## wurtzite AlN (P63mc), Ca on Al's site next to Ti on Al's site, charge +1, spin 1/2, about C1 symmetry, nucleus: Ca with 5 N at 2.16 to 2.84 Å, part of the defect, 2.21 Å from the atom with the most spin
HSE06 hybrid DFT results
remark: the isotropic part lacks core polarization
isotropic hyperfine coupling constant a_iso of ⁴³Ca: -17.6 MHz
anisotropic ⁴³Ca hyperfine constant b (A∥ = a + 2b): -8.57 MHz